Calculated properties

* Bi₂CaLi₂Na₂ (R3̄m): PET-OMat-S (machine-learned potential) V/N 27.1 Å^3/atom
* Ga₆FeY₂ (Fm3̄m), (111) facet, 9.9 Å slab: PBEsol surface formation energy 1.24 J m⁻²
* PtNiHf₄Si₆ (Fmm2): WC electronic density of states near the Fermi level (within about 0.4 eV) 0.297 states/eV per atom
* ZrMoO4 (I41/amd), V substituting for Zr, 1 in 4: PBEsol total magnetic moment per cell 9 μB, maximum spin magnetic moment on a single atom 1.528 μB